Q: What does PET-OMat-S (machine-learned potential) give for the point defect V_Ag⁰ in In4AgNi in P4/mmm, no. 123 (24-atom supercell, elemental reference states)?
A: The formation energy is 0.56 eV.

Q: What does DFT-r2SCAN give for the point defect V_Sr⁰ in FeSr2As2O6 in C2/m, no. 12 (33-atom supercell, elemental reference states)?
A: The formation energy is 3.61 eV.

Q: What does DFT-HSE06 give for a neutral V-on-In antisite in V6MnIn in Pm-3 (32-atom cell, from the pure elements) (remark: doubtful: it includes the strain energy of another functional's geometry)?
A: The formation energy is -1.11 eV.

Q: What does DFT-r2SCAN give for the point defect V_La⁰ (6-fold site) in La5B2N4O2 in P-1, no. 2 (26-atom supercell, elemental reference states)?
A: The formation energy is 2.61 eV.

Task: estimate the DFT-HSE06 result for a neutral Tl vacancy in PdAgTl2Cl6 in Fm-3m (40-atom cell, from the pure elements) (remark: doubtful: it includes the strain energy of another functional's geometry).
Answer: formation energy 1.83 eV

Task: estimate the DFT-HSE06 result for the point defect V_Sc⁰ (site 1 of 2) in Sc3SiSe2 in C2/c, no. 15 (36-atom supercell, elemental reference states) (remark: doubtful: it includes the strain energy of another functional's geometry).
Answer: formation energy 2.79 eV

Q: What does r2SCAN+SOC give for the point defect Sn_Ga⁰ (4-fold site) in SnGa3Cu4La2 in P-4m2, no. 115 (30-atom supercell, elemental reference states) (remark: doubtful: it includes the strain energy of another functional's geometry)?
A: The formation energy is 0.15 eV.

Q: What does TM give for the point defect Al_Au⁰ in AlAuS2 in P2/c, no. 13 (32-atom supercell, elemental reference states) (remark: doubtful: it includes the strain energy of another functional's geometry)?
A: The formation energy is 0.47 eV.

Task: estimate the DFT-r2SCAN result for the point defect V_K⁰ (next to 2 F and 4 H) in K4H3F in Pm-3m, no. 221 (32-atom supercell, elemental reference states).
Answer: formation energy 3.61 eV

Q: What does DFT-r2SCAN give for the point defect In_Cu⁰ in In5CuY in P4/mmm, no. 123 (28-atom supercell, elemental reference states)?
A: The formation energy is 1.01 eV.

Task: estimate the DFT-PBEsol result for the point defect Pt_Ni⁰ (14-fold site) in Al5Ni2Pt2Ru in P4mm, no. 99 (40-atom supercell, elemental reference states).
Answer: formation energy -0.69 eV

Task: estimate the DFT-HSE06 result for a neutral H interstitial in In2Al4P5Sb in Cm (36-atom cell, from the pure elements) (remark: doubtful: it includes the strain energy of another functional's geometry).
Answer: formation energy 2.11 eV

Q: What does DFT-HSE06 give for the point defect Ge_Cu⁰ (next to 12 Cu) in Cu7Ge in Fm-3m, no. 225 (Ge-rich environment, 32 atoms per supercell) (remark: doubtful: it includes the strain energy of another functional's geometry)?
A: The formation energy is 0.28 eV.

Q: What does revTPSS give for a neutral Se vacancy in TaSnS3Se in P3m1 (24-atom cell, from the pure elements) (remark: doubtful: it includes the strain energy of another functional's geometry)?
A: The formation energy is 2.38 eV.

Task: estimate the DFT-HSE06 result for the point defect v_Si⁰ in vanadium disilicide in I4/mmm, no. 139 (V-rich environment, 27 atoms per supercell) (remark: doubtful: it includes the strain energy of another functional's geometry).
Answer: formation energy 2.65 eV

Task: estimate the AM05 result for the point defect Al_As⁰ (site 3 of 7) in Al3Ga3InAs7 in R3m, no. 160 (42-atom supercell, elemental reference states) (remark: doubtful: it includes the strain energy of another functional's geometry).
Answer: formation energy 2.75 eV